Calculated properties

Compound & System & Functional & Result \\
\hline
aqueous species Ni(C$_{3}$H$_{10}$N$_{2}$)(H$_{2}$O)$_{4}$²⁺ & octahedral, triplet, ligand bound by 2 amine N; ligand, in any protonation state: 1,3-diaminopropane & ωB97M-V/SMD//B3LYP-D4 with no outer waters & Ni charge in Knizia's intrinsic atomic orbital scheme 1.35 e; intrinsic atomic orbital charge on the 1,3-diaminopropane ligand 0.3 e; IAO group charge averaged over the water ligands 0.09 e; intrinsic atomic orbital (IAO) charge of the most positive hydrogen 0.432 e; spin population ρ$_{s}$(Ni) 1.74 \\
aqueous [Ni(NH2OH)(H2O)5]²⁺ & octahedral, triplet, ligand bound by 1 amine N, protonated at O on N; ligand, in any protonation state: hydroxylamine & ωB97M-V/SMD//B3LYP-D4 with no outer waters & Ni charge in Knizia's intrinsic atomic orbital scheme 1.39 e; IAO-derived net charge of bound NH$_{2}$OH 0.16 e; IAO group charge averaged over the water ligands 0.09 e; intrinsic atomic orbital (IAO) charge of the most positive hydrogen 0.435 e; spin population ρ$_{s}$(Ni) 1.76 \\